| Formula | Space group | System | Method | Remark | Lowest optical phonon frequency at Γ (imaginary shown as negative) [cm⁻¹] |
|---|---|---|---|---|---|
| ScHfTi5Nb | Amm2 | - | MACE-MPA-0 (machine-learned potential) | - | 55.86 |
| W2Ru5Pt | Amm2 | - | PBEsol | - | 104.2 |
| Tl2LiCrH6 | P-3m1 | - | WC | - | 26.78 |
| RbAuF6 | R-3 | - | vdW-DF-C09 | - | 81.11 |
| Pd5Au | Cmmm | - | MACE-MPA-0 (machine-learned potential) | - | 99.33 |
| AgMn2SbTe4 | I-42m | - | PBEsol | not the ground state | 32.59 |
| Ag2Cu3 | R-3m | - | PBEsol | - | 53.28 |
| methane | I-43m | P = 0.5 GPa | PET-MAD-S 1.6+D3(BJ) (machine-learned potential) | - | 187.2 |
| C4H4As8 | P2_1/c | - | rVV10 | - | 30.56 |
| HfPd2In | P4/mmm | - | r2SCAN | - | 84.51 |
| Mg14Si5O24 | Pbam | +2% equibiaxial strain in (001), other strain components zero | PBEsol | - | 101.0 |
| Ca2TiO4 | P4_122 | - | SevenNet-l3i5 (machine-learned potential) | - | 76.30 |
| MnCo2PtNi4 | P4/mmm | - | MACE-MPA-0 (machine-learned potential) | - | 116.2 |
| CO2 | P42/mnm | at 3 GPa | SevenNet-0+D3(BJ) (machine-learned potential) | - | 122.3 |
| Zn3BeN2O | P4/mmm | - | HSE06 | - | 97.15 |
| Fe6PtPdNi2 | P4mm | - | MACE-MPA-0 (machine-learned potential) | - | 53.39 |